Crystal & Symmetry & System & Theory & Result \\
\hline
BaNiAuP & P4/nmm & 197Au Mössbauer spectrum & r²SCAN & ΔE$_{Q}$(Au) 4.50 mm/s; V$_{zz}$(Au) 42.4 ×10²¹ V/m²; electric field gradient asymmetry η at the gold nucleus 0.00 \\
AuRhS$_{2}$ & C2/c & 197Au Mössbauer spectrum & r²SCAN & ΔE$_{Q}$(Au) -4.10 mm/s; V$_{zz}$(Au) -38.5 ×10²¹ V/m²; electric field gradient asymmetry η at the gold nucleus 0.17 \\
CoNi4Rh2Ir & P2/m & 193Ir Mössbauer spectrum & r²SCAN & ΔE$_{Q}$(Ir) 0.89 mm/s; V$_{zz}$(Ir) 4.99 ×10²¹ V/m²; electric field gradient asymmetry η at the iridium nucleus 0.99 \\
NiAgAu & P4/nmm & 197Au Mössbauer spectrum & r²SCAN & ΔE$_{Q}$(Au) 0.09 mm/s; V$_{zz}$(Au) 0.86 ×10²¹ V/m²; electric field gradient asymmetry η at the gold nucleus 0.00 \\
Sc$_{4}$AgAu$_{2}$Ga & R$\bar{3}$m & 197Au Mössbauer spectrum & r²SCAN & ΔE$_{Q}$(Au) 0.05 mm/s; V$_{zz}$(Au) 0.49 ×10²¹ V/m²; electric field gradient asymmetry η at the gold nucleus 0.00 \\
CaAuZn & Pnma & 197Au Mössbauer spectrum & r²SCAN & ΔE$_{Q}$(Au) 1.69 mm/s; V$_{zz}$(Au) 15.8 ×10²¹ V/m²; electric field gradient asymmetry η at the gold nucleus 0.21 \\
Sr2Ir3AuSb4 & P-4m2 & 197Au Mössbauer spectrum & r²SCAN & ΔE$_{Q}$(Au) 0.23 mm/s; V$_{zz}$(Au) 2.13 ×10²¹ V/m²; electric field gradient asymmetry η at the gold nucleus 0.00 \\
Y$_{4}$Cu$_{2}$AuSb$_{8}$ & I$\bar{4}$2m & 197Au Mössbauer spectrum & r²SCAN & ΔE$_{Q}$(Au) -0.26 mm/s; V$_{zz}$(Au) -2.49 ×10²¹ V/m²; electric field gradient asymmetry η at the gold nucleus 0.00 \\